Crystal	System	Method	Remark	net growth per cycle (GPC) of Pt at 100 °C [atoms/nm²]	net growth per cycle (GPC) of Pt at 200 °C [atoms/nm²]	net growth per cycle (GPC) of Pt at 300 °C [atoms/nm²]	net growth per cycle (GPC) of Pt at 400 °C [atoms/nm²]
Pt thermal ALD on the Pt(111) surface with Pt(acac)2 as the precursor and Zn(C2H5)2 as the co-reactant	doses: 10 Pa for 2 s then 100 Pa for 10 s, with 5 s purges, acac: acetylacetonate	a mean-field microkinetic model on rev-vdW-DF2 (worse than guessing on published processes)	this model missed its lab check; the model has no sink for the precursor's carbon, so any that stays limits growth; no growth of Pt, with solid C favoured; that may be false, as this functional puts deposition too far uphill	0.00	0.00	0.00	0.00